F-modified Mo(100) (10.1 F nm⁻² added to the bare surface), recoil ejection of Mo from the surface, out-of-plane outward kick to Mo, recoil energy 9.609 eV, surface bonds 9 Mo-Mo and 2 Mo-F, 1.43 Å below the highest atom, 0.79 nm² cell, T 0 K, one MD run / r²SCAN molecular dynamics / vertical rise Δz of Mo at 119.91 fs: 3.53 angstrom / vertical rise Δz of Mo at 149.33 fs: 4.03 angstrom / vertical rise Δz of Mo at 188.56 fs: 4.53 angstrom